## MoAl3O6 in #11
r2SCAN+U results
incompressibility: 189 GPa

## (010)-oriented Sn3Ca9Na2O4 surface in #65
DFT-r2SCAN results
remark: on (010), N next to Ca, H to Ca, Na and O
energy barrier for NH3 dissociation from the molecularly adsorbed state (r²SCAN): 0.11 eV
energy of the NH3 dissociation transition state with the r2SCAN functional: -0.66 eV